Cu_i migration along the (10-13) twin boundary of WC-structure TaN
functional: RPBE
remark: not checked against measurements
defect segregation energy with respect to bulk TaN (negative = bound): -5.26 eV

monoclinic HfO2 [P21/c], C on O's site next to a vacancy of O, on the O site with 4 Hf neighbours at a mean 2.20 Å and the O site with 3 Hf neighbours at a mean 2.08 Å, net spin 0 μB at charge +2 and 1 μB at charge +1, in a metastable form at charge +2
functional: HISS
remark: one charge is never the lowest (negative U); a lower electronic state was found; the carrier changes its orbital on the way; one vibration describes it poorly; from an extrapolated curve; such barriers missed their lab check, and real ones can be far lower
ΔEb for electron capture, q = +2 (classical, from potential energy curves along the configuration coordinate): 0.00 eV

diffusion of the pair of substitutional W and a vacancy on Rh sites in bulk CsCl-type RhAl
functional: RPBE
remark: not checked against measurements
migration energy: 3.51 eV

gaseous AlCl, name: aluminium monochloride
functional: binary-encounter-Bethe (BEB) theory on G0W0 levels//ωB97X-D3(BJ)
remark: not checked against measurements
electron kinetic energy at the ionisation cross-section peak (E_peak): 56 eV

pristine AlN (10-10) facet, surface Al atom (bonded to 3 N, and to W of the adsorbate; 0.1 Å above the adsorbate-free surface's top heavy atom) beside reacted W(CO)6 (split into C6O5W (on Al and N) and O (on Al)), surface coverage 1.08 nm⁻²
functional: HSE06 ΔSCF on r2SCAN+rVV10 geometries
remark: its lab check passed, but had no case like this; its calibration, in a metal, may not carry over; other products may be lower
BE(Al 2p3/2) relative to E_vac of the surface prior to adsorption (single-line experimental calibration): 78.59 eV

α-cristobalite SiO2(101) surface with 4.9 single silanol groups per nm², O atom (in C3H8O2V; bonded to V) of the adsorbed product of the step O-VO(OiPr)2* → O-VHO(OiPr)* + Me2C=O (earlier: VO(OiPr)3 binds at O-H and loses OiPr as iPrOH), surface coverage 0.61 nm⁻²
functional: r2SCAN+rVV10
remark: the product may have lower forms
interatomic distance between bonded O and V atoms: 1.57 Å
height above the topmost non-hydrogen atom of the adsorbate-free surface: 2.0 Å

reactant complex of the gas-phase reaction Hf(CH3O)3Cp + Si(OH)3(Si(OH)3) → Hf(Si(OH)3)(CH3O)2Cp + Si(OH)3(OCH3), singlet; second reactant: a molecular model of an oxygen vacancy, which is an Si-Si bond; surface modeled: silica
functional: ωB97X-D3(BJ)
molar entropy at 298 K and 1 bar referenced to the isolated reactants: -254.9 J/(mol K)
length of the shorter additional bond between the reactants (Hf-O): 2.15 Å
bond order (Mayer) of the shorter extra hafnium–oxygen bond joining the two reactants: 0.60
Hf–O bond length for the longer additional bond between the two reactants: 2.45 Å
MBO(Hf–O) for the longer additional inter-reactant bond: 0.37
Hirshfeld fragment charge (first reactant): 0.04 e

amorphous Si4O5N2, reaction Si-N + HBr → Si-Br + H-N of one molecule with one Si-N bond, at one 1.75 Å bond picked for a low product, with the attacked Si bonded to 2 O and 2 N, and the leaving N to 3 Si at angles of 88° and 137° to the bond
functional: rev-vdW-DF2 on r2SCAN+rVV10 geometries
remark: the same calculation in r2SCAN+rVV10 missed its lab check on reaction energies; a learned potential made the glass
net reaction energy E_rxn (reference: molecule in vacuum and empty glass matrix, negative values favorable): -1.46 eV

amorphous multicomponent oxide with In, Ga and Zn cations in a mole ratio of 2:3:1, In atom (with a share of the trapped electrons; neighbours O at 2.21, 2.26, 2.50 and 2.52 Å; nearest metal In at 2.91 Å; 2.82 Å from the defect) at interstitial H (charge -1; as a hydroxyl; nearest metals Ga at 2.3 Å, Ga at 2.3 Å, Ga at 2.7 Å, In at 2.8 Å and In at 2.9 Å)
functional: r²SCAN
remark: not checked against measurements; a learned potential made the glass; metals trap two of the electrons, and in HSE06 such forms are almost never as stable as charge +1; without the cell's charged background, about 0.2 eV higher per unit of positive charge; with the core hole its sign may differ
initial-state indium 1s core-electron binding energy minus its mean value in the film without defects: 0.39 eV
change in the atom's initial-state In 1s binding energy on introducing the defect: -0.28 eV

acetic acid adsorbed on GaAs(100)-(2×2), ending in As-S pairs, molecular adsorption, coverage 0.78 nm⁻²
functional: HSE06-D3//r2SCAN+rVV10
remark: not checked against measurements
adsorption energy (negative if bound): -0.76 eV

Cl substituting for Ni at the coincidence interface of Si-terminated NiSi2(111) with O-terminated α-quartz SiO2(0001), most stable site, one solute atom per 0.88 nm², matched at 7:4 surface cells, rotated by 19.1°, SiO2 strained by 2.4% and 2.4%
functional: r²SCAN
remark: an idealized interface, with no sites tried inside the SiO2; the partner has distorted
minimum Cl-Si distance from the solute: 2.07 Å
minimum Cl-O distance from the solute: 2.76 Å
net Bader charge of the Cl solute: -0.81 e
Voronoi volume of the Cl solute: 19.2 Å^3

tetragonal dititanium nitride [P42/mnm], vacancy-mediated Bi diffusion, substitutional on the Ti site, paired with V_Ti
functional: r²SCAN
m_Bi, lowest-energy state: 0 μ_B
relaxation volume in the lowest-energy state: 5.4 Å^3
shortest Bi-Ti distance in the lowest-energy state: 2.61 Å
shortest Bi-N distance in the lowest-energy state: 2.95 Å

amorphous In-Zn-O with In:Zn = 1:2, Zn atom (bonded to 4 O; 3.73 Å from the defect) at interstitial H (charge +1; as a hydroxyl; nearest metals Zn at 2.3 Å, Zn at 2.5 Å, Zn at 2.5 Å, In at 2.6 Å and Zn at 2.7 Å)
functional: LAK on r2SCAN geometries
remark: such values missed their lab check; a learned potential made the glass
⁶⁷Zn quadrupolar coupling constant C_Q: 15.0 MHz

the reaction C2H2* → 2 CH* on Co/Si-terminated CoSi2(110)
functional: harmonic transition-state theory on optB88-vdW//rev-vdW-DF2
remark: the same calculation in rev-vdW-DF2 missed its lab check on barriers
log10(kf/s⁻¹) at 200 °C: -4.3
log10(kf/s⁻¹) at 300 °C: -1.2
log10(kf/s⁻¹) at 400 °C: 1.0
log10 of the reverse rate coefficient in s⁻¹ per surface site at 300 °C, for unit coverages of the reacting species: 0.7
log10 γ at 300 °C, γ = reaction probability per gas-surface collision: 0.0

gaseous AlF3(OMe2), name: (dimethyl ether)trifluoroaluminium
functional: binary-encounter-Bethe (BEB) theory on Hartree-Fock orbitals with an ωB97M-V threshold
remark: this method missed its lab check
maximum total EI cross section: 11.1 Å²

adsorbate-free Ru (0001) facet, Pt atom (bonded to 4 C, and to 3 Ru of the surface) of intact adsorbed Pt(MeCp)Me3, surface coverage 0.99 nm⁻²
functional: r2SCAN ΔSCF on r2SCAN+rVV10 geometries
remark: its lab check passed, but had no case like this; partly dissociated, with a bond stretched by over 18%; its calibration, in a metal, may not carry over; at best metastable, as a reacted form is lower; less sure for a transition metal in a compound
Pt 4f7/2 binding energy (referenced to the Fermi level, calibrated to one measured line): 72.32 eV

clean (0001)-oriented surface of La2O3 in the hexagonal phase, reaction La(tfac)2* + Htfac(g) → La(tfac)3* + H* (on O) (tfac = trifluoroacetylacetonate) at a top La atom (originally bonded to 6 O), simulation cell with a 1.20 nm² cross-section parallel to the surface
functional: HSE06-D3(BJ)//r2SCAN+rVV10
remark: not checked against measurements; crowded by its periodic images
energy of reaction for ligand uptake: -2.10 eV

transfer of one hydrogen atom from CH3OH* to the surface, leaving CH3O*, on Rh(211) initially covered with 1.7 Cp rings/nm², 1.78 nm² of surface per periodic cell
functional: harmonic transition-state theory on rev-vdW-DF2
remark: this method missed its lab check on clean surfaces' barriers; the search may have missed a lower arrangement of the layer; any barrier to entering the layer is left out
log10 of the unblocked reaction probability per gas-surface encounter at 300 °C (no blocking by the layer): -0.9

Ti-doped polar orthorhombic ZrO2 (Pca2₁) with Ti on 12.5% of cation sites, (001) film, +2% biaxial strain, one Zr28Ti4O64 SQS, lowest-barrier unconstrained switching path found, 32 f.u.
functional: r2SCAN+rVV10
transition-state cell volume normalized per cation site: 34.46 Å^3
calculated VBM–CBM gap (at the transition state): 3.47 eV

adsorbate-free Ni (111) facet, O atom (in C5MoO5; bonded to C, and to Ni of the surface; one of 2 alike) of reacted Mo(CO)6 (split into C5MoO5 (on Ni) and CO (on Ni)), surface coverage 1.20 nm⁻²
functional: RPBE ΔSCF on r2SCAN+rVV10 geometries
remark: not checked against measurements; other products may be lower
core-level shift (CLS) of O 1s, after addition of the surface's pre-adsorption work function, with respect to O bound to C in the free hexacarbonylmolybdenum(0) molecule: -3.73 eV

gaseous AsBr2, name: arsenic dibromide
functional: binary-encounter-Bethe (BEB) theory on G0W0 levels//ωB97X-D3(BJ)
remark: this method missed its lab check
maximum total EI cross section: 12.8 Å²

V_O+F near the SiO2/Si0.5Ge0.5(001) interface, with the Si0.5Ge0.5 strained to Si, within Si0.5Ge0.5, 0.3 Å from interface no. 1
functional: HISS
remark: one site in one model; not checked against measurements
ΔE_rxn for passivation at EF = (EC + EV)/2 of Si0.5Ge0.5 (molecular F2 reservoir, negative = exothermic): -3.91 eV
passivation energy ΔE_pass with HF as precursor and 1/2 H2 as by-product (negative = exothermic), EF at midgap of Si0.5Ge0.5: -0.87 eV

alpha-Al2O3 [R-3c], Y on Al's site next to Y on Al's site, charge -1, spin 1/2, about C1 symmetry
functional: PBEsol on HSE06 geometries
total aluminum spin population: 0.12 electrons
total oxygen spin population: 0.40 electrons
total yttrium spin population: 0.47 electrons

amorphous In-Ga oxide (In:Ga = 1:2), 20 O atoms (those within 4 Å of the defect) at an O vacancy with one H 3.4 Å away (charge +1; as H on metal; the missing O was bonded to 1 In and 3 Ga; the metals nearest to the vacant site are Ga at 1.8 Å, Ga at 2.0 Å, Ga at 2.2 Å, In at 2.7 Å and Ga at 3.3 Å)
functional: r²SCAN
remark: not checked against measurements; a learned potential made the glass; without the cell's charged background, about 0.2 eV higher per unit of positive charge
average initial-state O 1s core-level binding energy shift relative to the same atoms in the defect-free structure: 0.06 eV